DFT results

compound  space group  system  functional  remark  result
bixbyite Y$_2$O$_3$  -  yttrium vacancy neighboring an oxygen vacancy, charge 0, spin 1/2, on the Y site with 6 O at a mean 2.28 Å, about C1 symmetry, nucleus: O with 4 Y at 2.28 to 2.32 Å, 2.81 Å from the atom with the most spin  r2SCAN on HSE06 geometries  this charge is never the stable one  quadrupole coupling eQVzz/h of ¹⁷O 1.19 MHz; net spin on the atom (in its Voronoi cell) 0.083 electrons
monoclinic ZrO$_2$  P2$_1$/c  hydrogen at an interstitial site neighboring aluminum replacing zirconium, charge +1, spin 1/2, about C1 symmetry, nucleus: O with 3 Zr at 2.05 to 2.17 Å, 2.67 Å from the atom with the most spin  r2SCAN on HSE06 geometries  a lower, rearranged state exists  quadrupole coupling eQVzz/h of ¹⁷O -0.87 MHz; net spin on the atom (in its Voronoi cell) 0.078 electrons
polar orthorhombic HfO$_2$  Pca2$_1$  nitrogen replacing oxygen neighboring aluminum replacing hafnium, charge -1, spin 1/2, on the O site with 3 Hf at a mean 2.10 Å, about C1 symmetry, nucleus: O with 3 Hf at 2.02 to 2.10 Å, 2.9 Å from the atom with the most spin  r2SCAN on HSE06 geometries  the electron may be partly the host's own; the sign means little, as η is near 1  quadrupole coupling eQVzz/h of ¹⁷O -1.02 MHz
α-Al$_2$O$_3$  R-3c  nickel at an interstitial site, charge +3, spin 1/2, about Ci symmetry, nucleus: O with 4 Al at 1.84 to 1.99 Å, 4.63 Å from the atom with the most spin, mean of 2 alike  r2SCAN on HSE06 geometries  -  quadrupole coupling eQVzz/h of ¹⁷O 2.26 MHz; net spin on the atom (in its Voronoi cell) 0.005 electrons